Formula, System, Method, Remark, Local cation–anion polar displacement normal to the interface at cation plane 2 [Å], Local cation–anion polar displacement normal to the interface at cation plane 3 [Å], Local cation–anion polar displacement normal to the interface at cation plane 4 [Å], Local cation–anion polar displacement normal to the interface at cation plane 5 [Å], Local cation–anion polar displacement normal to the interface at cation plane 6 [Å], Local cation–anion polar displacement normal to the interface at cation plane 7 [Å]
"Mo/o-Hf0.5Zr0.5O2/Mo stack in short circuit ((001)-oriented Pca2_1 film, (110)-oriented metal)", "8 cation planes thick, ordered alloy, bcc Mo strained to fit the film, abrupt single-domain model, polarization counted from cubic fluorite, with 1/2 F added for each outermost cation at its top interface, polarized toward the top interface, planes counted from the interface that the polarization points away from", r²SCAN+rVV10, not checked against measurements, 0.28, 0.30, 0.30, 0.30, 0.31, 0.30
"W/o-Hf0.5Zr0.5O2/W stack in short circuit ((001)-oriented Pca2_1 film, (110)-oriented metal)", "8 cation planes thick, ordered alloy, bcc W strained to fit the film, single domain, polarization counted from cubic fluorite, with Si in place of all the outermost cations at its top interface, polarized away from the top interface, planes counted from the interface that the polarization points away from", r²SCAN+rVV10, not checked against measurements; an interface reacted, 0.24, 0.28, 0.30, 0.30, 0.31, 0.31